{"formula": "Cu3BSe4", "sg": "I-42m", "xc": "r²SCAN", "mean Bader basin volume (Cu) [Å³]": 14.3, "mean Bader basin volume (B) [Å³]": 7.0, "mean Bader basin volume (Se) [Å³]": 24.6}
{"formula": "Fr4Ca3H10", "sg": "I4/mmm", "xc": "r²SCAN", "mean Bader basin volume (Fr) [Å³]": 42.2, "mean Bader basin volume (Ca) [Å³]": 14.7, "mean Bader basin volume (H) [Å³]": 15.7}
{"formula": "CaCeY2N4", "sg": "P2/m", "xc": "r²SCAN", "mean Bader basin volume (Ca) [Å³]": 11.9, "mean Bader basin volume (Ce) [Å³]": 16.8, "mean Bader basin volume (Y) [Å³]": 13.2, "mean Bader basin volume (N) [Å³]": 16.4}
{"formula": "ZnCr2(PO4)2", "sg": "C2/c", "xc": "r2SCAN+U", "mean Bader basin volume (Zn) [Å³]": 10.8, "mean Bader basin volume (Cr) [Å³]": 11.5, "mean Bader basin volume (P) [Å³]": 2.8, "mean Bader basin volume (O) [Å³]": 14.8}